Calculated properties

formula, space group, system, theory, density of states within about 0.4 eV of the Fermi energy [states/eV per atom]
LaPt2Ag3, "P6/mmm, #191", "V_La⁰, 36-atom host supercell", DFT-r2SCAN, 0.323